First-principles data

Within DFT-PBEsol, interstitial O at the (011) twin boundary in NiSi with the MnP structure (1 solute atom per 0.66 nm²) (remark: not checked against measurements) is found to have a segregation energy from its most stable form, which pushes one Ni off its site into an interstice, in bulk NiSi (negative if bound) (most stable site) of -0.46 eV.